Calculated properties

Ta<sub>2</sub>NbSiC<sub>4</sub>(11-20) slab (space group P3m1), 8.2 Å film
functional: DFT (PBEsol)
γ<sub>surf</sub>: 2.10 J m-2

Ga<sub>2</sub>AlNAs<sub>2</sub>(010) slab (space group Cm), 7.5 Å film
functional: r2SCAN meta-GGA
γ<sub>surf</sub>: 0.64 J m-2

Hf<sub>5</sub>TaC<sub>6</sub>(010) slab (space group C2/m), 14.6 Å film
functional: r2SCAN meta-GGA
γ<sub>surf</sub>: 3.74 J m-2

Cu<sub>4</sub>GaTe<sub>5</sub>(11-20) slab (space group R3m), 4.2 Å film
functional: DFT (PBEsol)
γ<sub>surf</sub>: 0.32 J m-2

Y<sub>3</sub>MnAl<sub>3</sub>Si<sub>2</sub>(10-10) slab (space group P-62m), 5.9 Å film
functional: PBEsol+SOC
remark: not the ground state
γ<sub>surf</sub>: 1.57 J m-2

CoAu<sub>3</sub>Al<sub>6</sub>(11-20) slab (space group P3m1), 6.3 Å film
functional: BEEF-vdW
remark: doubtful: it includes the strain energy of another functional's geometry
γ<sub>surf</sub>: 1.11 J m-2

TaIr<sub>5</sub>(010) slab (space group Cmmm), 5.8 Å film
functional: DFT-LDA
γ<sub>surf</sub>: 3.55 J m-2

(11-20)-oriented KLi2LuSb2 surface (space group P-3m1, No. 164), film 4.6 angstroms in thickness
functional: HSEsol
remark: doubtful: it includes the strain energy of another functional's geometry
γ<sub>surf</sub>: 0.57 J m-2

Zr<sub>2</sub>Zn<sub>3</sub>(100) slab (space group P4/mbm), 12.9 Å film
functional: HSE06 hybrid DFT
remark: doubtful: it includes the strain energy of another functional's geometry
γ<sub>surf</sub>: 1.85 J m-2

Mg<sub>2</sub>AgAlS<sub>4</sub>(100) slab (space group I-42m), 14.2 Å film
functional: r2SCAN+rVV10
γ<sub>surf</sub>: 1.07 J m-2

BaScAuTe<sub>3</sub>(110) slab (space group P2<sub>1</sub>/m), 11.5 Å film
functional: HSE06 hybrid DFT
γ<sub>surf</sub>: 0.34 J m-2

In2Al3P5 (space group R3m), (11-20) surface, 4.0 Å film
functional: optB88-vdW
remark: doubtful: it includes the strain energy of another functional's geometry
γ<sub>surf</sub>: 0.74 J m-2